| Formula | Symmetry | System | Method | Remark | Result |
|---|---|---|---|---|---|
| In3Hf5 | Cmmm | neutral missing Hf atom (V_Hf) (site 2 of 3), 32-atom simulation cell, In-rich chemical potentials | HSE06 hybrid DFT | doubtful: it includes the strain energy of another functional's geometry | formation enthalpy 1.67 eV |
| Ti2ZrC3(110) | I4/mmm | 4.4 Å thick film | HISS | - | theoretical bandgap 0.00 eV |